Simulation summary

transition state 3 of the Sn(OH)3-OSn(OH)3 + HF2⁻ reaction in water (Sn–O scission pathway, cluster model of SnO2), no further explicit waters, etchant at 1 mol/L, a path on which the metal first binds the new group; at this point: H transfer | B3LYP-D4/C-PCM | Sn–O distance to the leaving group 2.006 Å | imaginary frequency magnitude 1259 1/cm
first intermediate (IM1) of the aqueous Sn(OH)3-OSn(OH)3 + H3PO4 reaction (Sn–O cleavage, SnO2 cluster model), no further explicit waters, etchant at 1 mol/L, a path on which the metal first binds the new group; at this point: with the bond whole and a new group other than water on the metal | B3LYP-D4/C-PCM | Sn–O distance to the leaving group 1.971 Å